{"formula": "w-aluminum nitride", "case": "diffusion of interstitial K, path: the lowest for long-range travel within one plane, charge +1", "xc": "DFT (r2SCAN)", "remark": "depends on the cell's size; a rival form or path lies close; not checked against measurements", "migration energy Em at ΔV/V0 = -1.5% (hydrostatic) [eV]": 1.204, "migration energy Em at ΔV/V0 = +1.5% (hydrostatic) [eV]": 1.033, "activation energy for migration under -2% biaxial strain in the (001) plane [eV]": 1.659, "activation energy for migration under +2% biaxial strain in the (001) plane [eV]": 0.563, "activation energy for migration in the most favorable orientation, uniaxially stressed along [100] to -1% strain [eV]": 1.208, "activation energy for migration in the most favorable orientation, uniaxially stressed along [100] to +1% strain [eV]": 1.015}